Calculated properties

According to HSE06, neutral O in an interstitial position in Ca2Pd6Sn (P-3) (27 atoms per supercell) has a density of electronic states g(E) within roughly 0.4 eV on either side of the Fermi level of 0.284 states/eV per atom.
According to r2SCAN+rVV10, a sheet of ZrSn2S4Se2 (C2/m) (2 layers) has an average electron effective mass of 0.80 m0.
At the HSE06 level, a neutral Ir vacancy (next to 5 Ir, 2 Nb and 6 Ti) in Ti5NbIr6 (Immm) (24 atoms per supercell) shows a density of electronic states g(E) within roughly 0.4 eV on either side of the Fermi level of 0.512 states/eV per atom.
According to r2SCAN, the (10-11) face of ilmenite-type MgGeO3 (R-3) (8.2 Å thick) has an E_vac − E_VBM of 6.1 eV.
According to r2SCAN, the (001) face of Mg5Au6Ga (Immm) (13.9 Å thick) has a γ_surf of 0.9 J/m².
According to HSEsol, substitutional Sr on the Ba site in NaBaNb2O6 (P4/mmm) (dopant: Sr, 25%) has a density of electronic states g(E) within roughly 0.4 eV on either side of the Fermi level of 0.151 states/eV per atom.
At the MS-B86bl level, substitutional As on the S site (site 4 of 7) in ordered Hf0.75Zr0.25S1.75Te0.25 (P3m1) (site fraction 1/28) (remark: doubtful: it includes the strain energy of another functional's geometry) shows a substitution energy of 2.7 eV.
At the r2SCAN+SOC level, Ag substituting for Si (next to 3 Co and 6 Ti) in TiCoSi (P-62m) (1 in 9) (remark: doubtful: it includes the strain energy of another functional's geometry) shows a substitution energy of 3.8 eV.
According to TPSS, the (110) surface of SnGe2Se2Te (Cmc21) (11.4 Å film) has an E_vac − E_CBM of 3.6 eV.
According to r2SCAN, the (110) face of YZr4Ru5 (P4/mmm) (9.2 Å thick) has a density of electronic states g(E) within roughly 0.2 eV on either side of the Fermi level of 0.856 states/eV per atom.
According to r2SCAN+SOC, a neutral Ir interstitial in Sr2ScIr4Ge3 (P-4m2) (30-atom cell, from the pure elements) (remark: doubtful: it includes the strain energy of another functional's geometry) has an E_form of 1.7 eV.
According to r2SCAN, Ta7Ni6 (R-3m) has a length of lattice vector a of 4.895 Å and a unit-cell parameter c of 26.78 Å.